DFT results

Pd₂AgB (No. 160)
functional: AM05
energy of formation: -0.16 eV per atom

NaIF2 (P63/mmc)
functional: DFT-LDA
energy of formation: -2.01 eV per atom